Simulation summary

Task: estimate the PBEsol result for CrAu5 [C2/m, monoclinic] (+2% strain applied along the [001] axis).
Answer: cell volume per atom 16.7 Å³/atom

Task: estimate the PBEsol result for SnGeSe2 [P4/mmm].
Answer: energy difference ΔE with respect to the R-3m ordered configuration 28.62 meV/atom

Q: What does r2SCAN+D3(BJ) give for C4H4N6S2 [C2/c, monoclinic] (P = 2 GPa) (remark: doubtful: two programs disagree under rVV10)?
A: The CBM effective mass is 4.19 m_e.

Task: estimate the HSE06 result for NaSc2BiO6 [R3].
Answer: heat of formation -2.41 eV/atom

Task: estimate the HSE06 result for Na2SrCdSb2 [P-4m2, tetragonal].
Answer: heat of formation -0.57 eV/atom

Q: What does r²SCAN give for LiCuAlGaSe4 [Ama2] (remark: doubtful: it includes the strain energy of another functional's geometry)?
A: The energy difference ΔE with respect to the I-4 ordered configuration is 0.995 meV/atom.

Task: estimate the PBEsol result for Co2Ga3 [P-3m1, trigonal] (+2% axial strain along [0001] at fixed cross-section).
Answer: DOS within ~0.2 eV of EF 0.853 states/eV per atom, strain energy per atom 5.097 meV/atom and uniaxial stress σ (positive in tension) 6.010 GPa

Task: estimate the PET-OMat-S (machine-learned potential) result for ZnMn2GeO6 [R3, rhombohedral].
Answer: C44 42.72 GPa, Voigt-Reuss-Hill Poisson ratio ν_VRH 0.307, speed of sound (longitudinal, polycrystalline) 6.433 km/s, vt (polycrystal) 3.395 km/s and θD from the mean sound velocity 514.2 K

Task: estimate the PBEsol result for LuVAsO [Pmma, orthorhombic].
Answer: isotropic shear modulus μ (Hill approximation) 20.04 GPa, Young's modulus E in the Hill approximation 56.40 GPa, maximum site-projected spin moment 1.732 Bohr magnetons, Voigt-Reuss-Hill Poisson ratio ν_VRH 0.407, speed of sound (longitudinal, polycrystalline) 4.095 km/s and vt (polycrystal) 1.619 km/s

Q: What does PET-OMat-S (machine-learned potential) give for LaErNi4Ga2 [P-6m2, hexagonal]?
A: The isotropic shear modulus μ (Hill approximation) is 36.80 GPa, the Young's modulus E in the Hill approximation is 96.87 GPa, the C11 is 178.3 GPa, the C12 is 82.34 GPa, the C13 is 47.71 GPa and the C33 is 112.5 GPa.

Q: What does SevenNet-l3i5 (machine-learned potential) give for Nb4Ag [I4/m, tetragonal] (remark: without LO-TO splitting)?
A: The maximum zone-center phonon frequency (no LO-TO splitting) is 195 cm-1.

Task: estimate the optB88-vdW result for LaIrCoO6 [P312, trigonal].
Answer: DOS within ~0.2 eV of EF 0.506 states/eV per atom, spin polarisation of the electronic states near the Fermi level 9.47 % and maximum site-projected spin moment 0.961 Bohr magnetons

Task: estimate the r²SCAN result for PbZn6Te7 [R3m].
Answer: calculated lowest direct band-gap energy E_dir 1.380 eV

Task: estimate the r²SCAN result for Al6N2P3As [P3m1, trigonal] (under biaxial strain of +2% in the (0001) plane).
Answer: cell volume per atom 17.7 Å³/atom

Task: estimate the r²SCAN result for ZrPdCuIn [F-43m, cubic] (at the lattice parameters of TiPdCuIn).
Answer: DOS within ~0.2 eV of EF 0.338 states/eV per atom, average Fermi velocity 4.982 10⁵ m/s, isotropic shear modulus μ (Hill approximation) 59.04 GPa, Young's modulus E in the Hill approximation 161.7 GPa, C11 241.3 GPa and C12 188.8 GPa

Task: estimate the SevenNet-l3i5 (machine-learned potential) result for La4Ni3PtO10 [P-1, triclinic] ((001)-plane biaxial strain: -3%, cell clamped out of plane).
Answer: strain energy per atom 19.31 meV/atom and ⟨σ∥⟩ (tension positive) -8.691 GPa

Q: What does PBEsol give for LaGaN2 [P3_121, trigonal] (-2.4% strain applied along the [0001] axis)?
A: The reciprocal of the direction-averaged inverse hole effective mass is 1.397 m_e, the strain energy per atom is 4.647 meV/atom and the uniaxial stress σ (positive in tension) is -4.133 GPa.

Task: estimate the MVS result for BeZn5Se2Te4 [P3m1, trigonal].
Answer: reciprocal of the direction-averaged inverse hole effective mass 0.413 m_e

Q: What does rVV10 give for CrPd2Ag [P4/mmm, tetragonal]?
A: The volumetric magnetocrystalline anisotropy Kmc (positive for easy axis, negative for easy plane) is 0.184 MJ/m³, the mL (most magnetic element) is 0.016 Bohr magnetons, the Voigt-Reuss-Hill Poisson ratio ν_VRH is 0.313, the speed of sound (longitudinal, polycrystalline) is 4.616 km/s, the vt (polycrystal) is 2.407 km/s and the θD from the mean sound velocity is 318.7 K.

Q: What does r²SCAN give for In2Hf2O7 [C2/m, monoclinic] (at the lattice parameters of Ga2Hf2O7)?
A: The calculated lowest direct band-gap energy E_dir is 2.047 eV.

Task: estimate the PBEsol result for Au4Cu3 [Immm, orthorhombic].
Answer: DOS within ~0.2 eV of EF 0.259 states/eV per atom, isotropic shear modulus μ (Hill approximation) 40.41 GPa, Young's modulus E in the Hill approximation 112.4 GPa, Voigt-Reuss-Hill Poisson ratio ν_VRH 0.391, speed of sound (longitudinal, polycrystalline) 3.766 km/s and vt (polycrystal) 1.596 km/s

Q: What does r²SCAN give for Nb2MnIr3 [Cmmm, orthorhombic] (spiral magnetic structure, 120° turn angle)?
A: The DOS within ~0.4 eV of EF is 0.689 states/eV per atom and the maximum site-projected spin moment is 3.299 Bohr magnetons.

Task: estimate the PET-MAD-S 1.6 (machine-learned potential) result for Hf5Ir [C2/m, monoclinic].
Answer: isotropic shear modulus μ (Hill approximation) 50.57 GPa, Young's modulus E in the Hill approximation 131.4 GPa, Voigt-Reuss-Hill Poisson ratio ν_VRH 0.299, speed of sound (longitudinal, polycrystalline) 3.463 km/s, vt (polycrystal) 1.854 km/s and θD from the mean sound velocity 225.6 K

Q: What does MGGAC give for PtNi3SiGe [P-6m2, hexagonal]?
A: The DOS within ~0.2 eV of EF is 0.563 states/eV per atom.

Task: estimate the PBEsol result for Hf3Sc3Rh4In6 [Amm2, orthorhombic].
Answer: heat of formation -0.66 eV/atom

Q: What does EV93 give for ZrV2CrC4 [R3m, rhombohedral]?
A: The DOS within ~0.2 eV of EF is 0.484 states/eV per atom, the spin polarisation of the electronic states near the Fermi level is 11.09 % and the maximum site-projected spin moment is 1.660 Bohr magnetons.

Task: estimate the SG4 result for La2SeO5 [Aem2, orthorhombic].
Answer: calculated VBM–CBM gap 3.53 eV

Task: estimate the PBEsol result for VFeCoNi [Pmmm, orthorhombic] (at the lattice parameters of VRuCoNi) (remark: doubtful).
Answer: mL (most magnetic element) 0.051 Bohr magnetons

Task: estimate the DD-r2SCANH result for carbon dioxide phase III.
Answer: calculated lowest direct band-gap energy E_dir 12.48 eV

Measurements on unstrained Fe (Im-3m) find an ordered moment of 2.2 μB (for Fe, polarized neutron diffraction). Measurements on unstrained Fe (α, Im-3m) find a magnetic anisotropy constant of 0.047 MJ/m³ (298 K).
Task: estimate the PBEsol result for bcc Fe [Im-3m] (+1% biaxial strain in the (110) plane).
Answer: DOS within ~0.2 eV of EF 0.955 states/eV per atom, average Fermi velocity 4.110 10⁵ m/s, spin polarisation of the electronic states near the Fermi level 44.60 %, maximum site-projected spin moment 2.097 Bohr magnetons, magnetocrystalline anisotropy energy (MAE, easy axis positive) -0.007 meV/atom and volumetric magnetocrystalline anisotropy Kmc (positive for easy axis, negative for easy plane) -0.109 MJ/m³

Q: What does PBEsol give for Mg2STe [Pmc2_1, orthorhombic]?
A: The isotropic shear modulus μ (Hill approximation) is 13.45 GPa, the Young's modulus E in the Hill approximation is 36.73 GPa, the Voigt-Reuss-Hill Poisson ratio ν_VRH is 0.365, the speed of sound (longitudinal, polycrystalline) is 4.479 km/s and the vt (polycrystal) is 2.066 km/s.

Task: estimate the LDA result for C6H16O4P2 [P-1, triclinic] (remark: doubtful: it includes the strain energy of another functional's geometry).
Answer: heat of formation -0.49 eV/atom